When gaseous Ru(CH3)2F3 is calculated with PW6B95-D3(BJ)//ωB97X-D3(BJ), the energy of the doublet relative to the quartet is 21.7 kJ/mol.